compound	symmetry	system	theory	bulk modulus B_0 [GPa]
W2OsB2	Cmmm	no spin	r2SCAN	360
monoclinic RbP₂N₃Se	P2₁	-	r2SCAN+rVV10	43
tetragonal Ag-Au-In-Sn compound Ag₂AuIn₄Sn₂	I4/mmm	-	r2SCAN	62
orthorhombic BaBe₄O₅ (barium beryllium oxide)	Pmn2₁	-	r2SCAN	113